Computed values

crystal	symmetry	system	method	remark	result
CdAg2SiSeTe3	Cm	-3.6% biaxial strain in the (100) plane	PET-OMat-S (machine-learned potential)	without LO-TO splitting	highest-frequency Γ mode without LO–TO splitting 375 cm^-1
KRhTe2	R-3m	-	LAK	-	V/N 29.5 Å3/atom
InAlO3	Pm-3m	-	LDA	-	wavenumber of the lowest-lying optical phonon at the Brillouin zone centre (negative if imaginary) -298.8 cm^-1
SnInAgTe3Se	P1	-	r²SCAN	-	wavenumber of the lowest-lying optical phonon at the Brillouin zone centre (negative if imaginary) 39.96 cm^-1
Zr2CuSb3	P-4m2	-	LDA	-	ΔH_f -0.53 eV per atom
ZnCuY2P2O2	P-4m2	-	r²SCAN	-	ΔH_f -2.00 eV per atom
Ni2NbCd	P4/mmm	-	PBEsol	-	calculated bandgap energy 0.00 eV
Ga4IrRu3	Im-3m	-	PET-OMAD-S (machine-learned potential)	-	bulk modulus B 211 GPa